Simulation summary

RhSi on Si(001), with segregated Bi by r2SCAN => interface energy 1.41 J/m²